Calculated properties

| Crystal | Symmetry | Case | Theory | Remark | Lowest zone-center optical phonon frequency (negative if imaginary) [cm^-1] |
|---|---|---|---|---|---|
| rhombohedral ordered Sn$_{0.25}$Ge$_{0.75}$ | R-3m | +3% uniaxial strain along [11-20] | DFT-r2SCAN | - | 39.89 |
| trigonal ordered MoS$_{0.5}$Se$_{1.25}$Te$_{0.25}$ | P3m1 | - | rVV10 | - | 14.70 |
| Li2InGaSe4 | I-4 | on the lattice of Li2InGaS4 | DFT-HSE06 | - | 55.81 |
| tetragonal LaIr$_{2}$P$_{2}$ | I4/mmm | at 6 GPa | CHGNet 0.3.0 (machine-learned potential) | doubtful: it relaxed to a cell whose proportions differ from the given one's by over 8% | 78.09 |
| orthorhombic silicon monotelluride (SiTe) | Cmc2$_{1}$ | -3% biaxial strain in the (010) plane, other dimensions held | HSE06+D3(BJ) | - | 67.37 |
| TaO | R-3m | at 16 GPa | DFT-r2SCAN | - | 250.4 |
| Hf3Pt2 | P-3m1 | - | DFT-r2SCAN | - | 66.44 |
| orthorhombic Fe$_{2}$InB$_{2}$ | Cmmm | on the lattice of Fe2AlB2 | DFT-HSE06 | - | 170.0 |
| trigonal Sn$_{3}$SeS$_{5}$ | P3m1 | -0.75% biaxial strain in the (0001) plane | HSE06+D3(BJ) | - | 26.16 |
| cubic CsKSe | F-43m | - | MACE-MPA-0+D3(BJ) (machine-learned potential) | - | 81.01 |
| La2Ru3Pt | R-3m | - | DFT-PBEsol | - | 82.67 |
| orthorhombic RuNO$_{2}$F$_{6}$ | Cmmm | at 6 GPa | CHGNet 0.3.0+D3(BJ) (machine-learned potential) | - | -51.56 |